First-principles data

transition-state theory on optB88-vdW//r2SCAN+rVV10 predicts that the reaction HfCpCl3 → Hf(C5H5)Cl2* + Cl* (HfCpCl3 = trichloro(cyclopentadienyl)hafnium) at a full inhibitor layer of butanethiol (bound by BuSH → C4H9S* + ½ H2; 6.1 per nm²) on pristine W(110) (1.48 nm² surface unit cell, gas-phase pressure of 10 Pa) (remark: not checked against measurements; from a constrained structure, not a true saddle; its electronic state is in doubt; with estimated vibrations) has a log10 of the forward rate constant from the adsorbed state (s⁻¹) at 250 °C of -40.0.
transition-state theory on r2SCAN+rVV10 predicts that the reaction C4H4N* + H2 → pyrrole + H* at a full inhibitor layer of pyrrole (bound by pyrrole → C4H4N* + ½ H2; 3.9 per nm²) on bare TiN(100) surface (1.78 nm² surface unit cell, gas-phase pressure of 10 Pa) (remark: this method missed its lab check on layers' densities and losses; a lower path may exist; includes a rearrangement of the surface) has an activation energy of the reaction from the adsorbed state, from the local Arrhenius slope at 250 °C of 0.88 eV, a log₁₀ of the Arrhenius prefactor for the surface reaction starting from the adsorbed state, in s⁻¹, at 250 °C of 12.5 and a log10 of the forward rate constant from the adsorbed state (s⁻¹) at 250 °C of 4.0.
r2SCAN+rVV10 predicts that the reaction O-H* + HfCp(OMe)3 → O-Hf(C5H5)(OMe)2* + MeOH (HfCp(OMe)3 = (cyclopentadienyl)trimethoxohafnium) at a full inhibitor layer of acetic acid (bound by AcOH + OH* → C2H3O2* + H2O; 6.7 per nm²), less one molecule per cell, on amorphous HfO2 with 6.7×10¹⁴ OH/cm² (in-plane cell area 1.19 nm²) (remark: a spectator ligand has slipped on or left its metal; an unconfirmed saddle; one patch of a glass that a learned potential made; other bonds change too) has a Bader charge of the reacting H atom at the transition state of 0.64 e and a Bader charge of the reacting Hf atom at the transition state of 2.65 e.
rev-vdW-DF2//r2SCAN+rVV10 gives a full inhibitor layer of butanethiol (bound by BuSH → C4H9S* + ½ H2) on (2×2) oxygen-covered Ru(0001) surface (¼ ML in threefold hcp sites) (supercell area 1.76 nm², surface density 5.7 molecules per nm²) (remark: r2SCAN+rVV10 missed its lab check on layers' densities and losses) a mean per-molecule reaction energy (ΔE) of -1.62 eV.
optB88-vdW//r2SCAN+rVV10 gives the reaction HfCp2Me2 → HfC11H13* + CH3* (HfCp2Me2 = bis(cyclopentadienyl)dimethylhafnium) at a full inhibitor layer of 3-hexyne (bound by hexyne → C6H9* + ½ H2; 2.7 per nm²) on pristine Cu(111) (in-plane cell area 1.48 nm²) (remark: not checked against measurements; a higher saddle may lie on the way; a surface atom is drawn up, over an unknown barrier; an unconfirmed saddle) an apparent activation energy relative to the separated reactants of 2.86 eV, an activation energy from the adsorbed state of 3.60 eV and a shift of the transition-state energy by the inhibitor, inhibited less uninhibited surface, each at its best site of 2.90 eV.
transition-state theory on rev-vdW-DF2//r2SCAN+rVV10 gives the reaction C4H11O3Si* + H2 → Si(nBu)(OH)3 + H* at a full inhibitor layer of butyltrihydroxysilane (bound by Si(nBu)(OH)3 → SiC4H11O3* + H*; 2.8 per nm²) on methylated amorphous SiO2 with 2.8 Si-CH3/nm² and 1.4 OH/nm² (model of SiOCH) (1.45 nm² surface unit cell, gas-phase pressure of 10 Pa) (remark: r2SCAN+rVV10 missed its lab check on layers' densities and losses; one patch of a glass that a learned potential made; the slab may have a lower form) an activation energy of the reaction from the adsorbed state, from the local Arrhenius slope at 250 °C of 2.57 eV, a log10 of the forward rate constant from the adsorbed state (s⁻¹) at 250 °C of -14.8, a log10 of the back-reaction rate constant in s⁻¹ at 250 °C of 1.5, an E_a for desorption of the gaseous product (Arrhenius, 250 °C) of 0.79 eV, a log10 of the first-order rate constant for desorption of the gaseous product in s⁻¹ at 250 °C of 11.0 and a log10 of the probability of reaction per gas-surface collision at 250 °C of -27.1.